DFT results

Task: estimate the RPBE on rescaled r²SCAN geometries result for a free-standing 0.97 nm diameter [100] nanowire of PdSi (Pnma) (28 atoms per repeat, as Pd14Si14, 300 K, current along the wire) (remark: not checked against measurements; partly reconstructed from the ideal cut).
Answer: ballistic conductance for a Fermi level shift of -0.2 eV 2.34 G₀, ballistic conductance for a Fermi level shift of -0.1 eV 3.53 G₀, ballistic conductance for a Fermi level shift of +0.1 eV 3.02 G₀ and ballistic conductance for a Fermi level shift of +0.2 eV 3.66 G₀

Task: estimate the DFT (r2SCAN) result for a freestanding [10-10]-oriented nanowire, 0.77 nm in diameter, of hexagonal Re (rhenium) (P6$_3$/mmc) (15 atoms per unit cell, T = 300 K, transport along the wire axis) (remark: not checked against measurements).
Answer: ballistic conductance for a Fermi level shift of -0.2 eV 4.24 G₀, ballistic conductance for a Fermi level shift of -0.1 eV 2.68 G₀, ballistic conductance for a Fermi level shift of +0.1 eV 4.14 G₀ and ballistic conductance for a Fermi level shift of +0.2 eV 5.62 G₀

Q: What does PBEsol on rescaled r²SCAN geometries give for a freestanding [2-1-10]-oriented nanowire, 0.47 nm in diameter, of trigonal Al$_3$Cu$_2$ (P-3m1) (5-atom Al$_3$Cu$_2$ repeat unit, axial transport at 300 K) (remark: not checked against measurements; run without spin, though it may be magnetic)?
A: The ballistic Landauer conductance is 2.84 G₀, the ballistic electrical conductance divided by cross-section area is 1.24 ×10¹⁵ S/m², the (G$_{bal}$/A)/(G$_{bal}$/A)_bulk is 2.14 and the conductivity relative to bulk at the same constant relaxation time is 1.54.

Q: What does PBEsol on rescaled r²SCAN geometries give for a freestanding [10-10]-oriented nanowire, 0.58 nm in diameter, of hexagonal TaSi$_2$ (tantalum disilicide) (P6$_2$22) (15-atom Ta$_5$Si$_{10}$ repeat unit, axial transport at 300 K) (remark: not checked against measurements; partly reconstructed from the ideal cut)?
A: The ballistic conductance for a Fermi level shift of -0.2 eV is 0.993 G₀, the ballistic conductance for a Fermi level shift of -0.1 eV is 1.06 G₀, the ballistic conductance for a Fermi level shift of +0.1 eV is 1.99 G₀ and the ballistic conductance for a Fermi level shift of +0.2 eV is 2.00 G₀.

Task: estimate the DFT (r2SCAN) result for a freestanding [100]-oriented nanowire, 0.96 nm in diameter, of cubic Mo$_3$Si (trimolybdenum silicide) (Pm-3n) (24-atom Mo$_{18}$Si$_6$ repeat unit, axial transport at 300 K) (remark: not checked against measurements; magnetic here, unlike the bulk, perhaps spuriously).
Answer: ballistic conductance for a Fermi level shift of -0.2 eV 6.09 G₀, ballistic conductance for a Fermi level shift of -0.1 eV 6.90 G₀, ballistic conductance for a Fermi level shift of +0.1 eV 6.69 G₀ and ballistic conductance for a Fermi level shift of +0.2 eV 7.94 G₀